According to r2SCAN on r2SCAN+rVV10 geometries, an antipolar Pbca HfO2 (001) slab in vacuum (6 cation layers) (indexed using lattice constants 10.0 × 5.2 × 5.0 Å, uncoated, 1 V_O and 2 Hf-site Al per lateral cell of 52 Å², dopants confined to the second cation plane from the top) (remark: the same calculation in r2SCAN+rVV10 missed its lab check; includes a move of the O vacancy to the surface; the doped film is only metastable with the dopants in the middle) has an energy of segregation from the centre of the film (negative if exothermic) of -0.982 eV per Al.

According to PBEsol on r2SCAN+rVV10 geometries, a t-ZrO2 (101) slab in vacuum (P42/nmc, 6 cation layers) (indexed on a 3.6 × 3.6 × 5.2 Å cell, with 2 H2O taken up on each face, doped with 2 Al for Zr and 1 O vacancy per 45 Å² cell, dopants in the outermost cation layer) (remark: the same calculation in r2SCAN+rVV10 missed its lab check; includes a lasting rearrangement of the host; the doped film is only metastable with the dopants in the middle) has an energy of segregation from the centre of the film (negative if exothermic) of -0.921 eV per Al.